Within HSE06+D3(BJ), a two-dimensional crystal of monoclinic Ga₅In₃S₄Se₄ (No. 6) (2 ML) (remark: doubtful) is found to have a CBM depth below vacuum of 3.87 eV.

A neutral Se vacancy defect in a sheet of BSe (simulation box of 36 atoms) was studied in r2SCAN, where its CBM depth below vacuum equals 3.91 eV.